{"compound": "VZr3N4", "space_group": "Cmmm, orthorhombic", "method": "r2SCAN", "DOS within ~0.4 eV of EF [states/eV per atom]": 0.279, "DOS spin polarization near EF [%]": -0.52, "largest atomic spin magnetic moment [Bohr magnetons]": 1.677}
{"compound": "ZrHfBe10", "space_group": "P6/mmm, hexagonal", "system": "neutral hafnium-on-beryllium antisite (site 2 of 3), supercell size: 36 atoms", "method": "r2SCAN+SOC", "DOS within ~0.4 eV of EF [states/eV per atom]": 0.254}
{"compound": "IrAgTe4", "space_group": "P21/c", "method": "LDA", "DOS within ~0.4 eV of EF [states/eV per atom]": 0.310}
{"compound": "SrRuO3", "space_group": "Pnma", "method": "PBE", "DOS within ~0.4 eV of EF [states/eV per atom]": 0.875}